surface reaction MoO2Cl2(a) → MoO2Cl(a) + Cl(a) on the Si termination of hexagonal MoSi2(10-11) by harmonic transition-state theory on rev-vdW-DF2 (remark: this method missed its lab check on barriers) → log10 k_fwd (s⁻¹) at 200 °C 10.4, log10 k_fwd (s⁻¹) at 300 °C 10.7, log10 k_fwd (s⁻¹) at 400 °C 11.0, base-10 logarithm of the per-site reverse rate constant in s⁻¹ at 300 °C and unit coverages 6.4, log10 of the probability of reaction per surface impingement from the gas at 300 °C 0.0
SiO2 on a Si(001) substrate, Si dangling bond (backed by three Si, a model of the Pb1 centre) with added S near the interface, 0.7 Å into the Si from interface 2 by HISS (remark: one site in one model; the site was built around H, so may be tight; a lower structure may be missing; the passivant also bonds to other atoms; not checked against measurements) → binding energy Eb referenced to an isolated S atom, positive for a bound state, with the defect charge unchanged at +1 3.44 eV, binding energy Eb referenced to an isolated S atom, positive for a bound state, with the defect charge unchanged at 0 3.13 eV, Eb vs. free S atom (EF = EV of Si, positive if bound) 3.38 eV, sulfur binding energy referenced to the free atom for a Fermi level in the middle of the silicon band gap (positive when bound) 3.13 eV
reaction Ru(C2H5)Cp(CO)2* → Ru(C2H5)(CO)2* + (Cp)* on Ru(0001) by rev-vdW-DF2 (remark: this method puts whole depositions too far uphill) → ΔE_rxn (species adsorbed separately) -1.27 eV
HCl + SiF(NHSiH3)3 → SiFCl(NHSiH3)2 + SiH3(NH2) (in water), undissociated molecules at 1 mol/L in pure water, no explicit solvent by ωB97M-V/C-PCM//B3LYP-D4 (remark: checked against only a few measurements) → reaction Gibbs energy ΔrG at 25 °C -20.5 kJ/mol
CH3 adsorbed on Al/Ni-terminated NiAl(110) precovered with 12.8 Al per nm², 0.94 nm² cell by optB88-vdW//rev-vdW-DF2 (remark: the same calculation in rev-vdW-DF2 missed its lab check on clean surfaces; the surface itself rearranges) → adsorption energy (negative values indicate binding) -2.34 eV, E_ads − E_ads(clean surface), positive if weaker -0.75 eV
amorphous SiO2 with 4.1 OH per nm², reaction O-H* + MoOCl4 → O-MoCl4(OH)*, 1.45 nm² cell by HSE06-D3(BJ)//r2SCAN+rVV10 (remark: r2SCAN+rVV10 missed its lab check on barriers; one patch of a glass that a learned potential made; the slab has a lower form) → activation energy from the adsorbed state 0.99 eV, apparent activation energy relative to the separated reactants 0.01 eV
low-density amorphous structure of InGaZnO4 at 5.53 grams per cubic centimetre, O atom (bonded to 2 In and 1 Ga; 3.04 Å from the defect) at interstitial H (charge -1; as H on metal; nearest metals Zn at 1.6 Å, Zn at 1.7 Å, In at 3.2 Å, In at 3.4 Å and Zn at 3.4 Å) by LAK on r2SCAN geometries (remark: such values missed their lab check; a learned potential made the glass; usually not the lowest form at this charge) → oxygen-17 quadrupolar coupling C_Q 4.94 MHz
a free-standing (100) film of 8 cation layers cut from tetragonal (P42/nmc) ZrO2, indexed on a 3.6 × 3.6 × 5.2 Å cell, with 1 × (3 O replaced by 2 N) on each face per 37 Å² cell by PBEsol on r2SCAN+rVV10 geometries (remark: not checked against measurements; it may have no barrier to the lower form; rough, as the bare film leaves this phase; only metastable) → oxygen-to-nitrogen exchange reaction energy of the bare film with NH3, evolving H2O, per 3 O replaced by 2 N (negative when favoured) 4.507 eV
isolated slab with 6 metal-atom layers built from bulk non-polar Pbcn Hf0.5Zr0.5O2 in the (001) orientation, indexed on a 5.0 × 5.7 × 5.2 Å cell, Hf and Zr in alternate planes, bare by one-shot HSE06 on r2SCAN+rVV10 orbitals and geometries (remark: not checked against measurements; the k-mesh can miss a band edge) → electron affinity E_vac − EC (bulk EC, avg. of both faces) 1.94 eV
a-Si:H (10% H, H12Si108 cell), one HF molecule, at one cell's bottleneck, in a ring of 10 Si atoms, centred 2.08 Å from the nearest atom of the undisturbed glass, closest contact H to Si 2.29 Å, at the transition state by r2SCAN+rVV10 (remark: a learned potential made the glass; for the intact gas, which may also react with the glass) → net charge of the molecule from Bader analysis -0.16 e, intramolecular bond length 0.974 Å, maximum atomic displacement of the glass 0.25 Å, host strain energy 0.76 eV
Cu (111), bare, reaction Ru(dmbd)(CO)3 → Ru(dmbd)(CO)2* + CO* (Ru(dmbd)(CO)3 = tricarbonyl(2,3-dimethylbutadiene)ruthenium) at a full inhibitor layer of ethanol (bound by EtOH → C2H5O* + ½ H2; 4.7 per nm²), less one molecule per cell,, 1.48 nm² cell, gas at 10 Pa by transition-state theory on r2SCAN+rVV10 (remark: not checked against measurements; an unconfirmed saddle; the inhibitors move aside, over an unknown barrier; the product can fall back, so it assumes a further step that takes 1 s; the top may be a constrained point on the way into the layer; with estimated vibrations) → log10(net TOF / s⁻¹) at 150 °C, without competing reactions -13.8, log10(net TOF / s⁻¹) at 250 °C, without competing reactions -14.3, log10(net TOF / s⁻¹) at 350 °C, without competing reactions -14.7
Ti on Zr's site in a stack of monoclinic ZrO2(010) between TiN(001) electrodes with 5.5 more O per nm², 3.1 Å from the electrode's outer plane at interface 1, in the monoclinic ZrO2, at a site bonded to 7 O, 9.2×10¹³ per cm² by r²SCAN (remark: one site in one model; not checked against measurements) → formation energy at the electrode's Fermi level (against hcp Ti and hcp Zr) 1.31 eV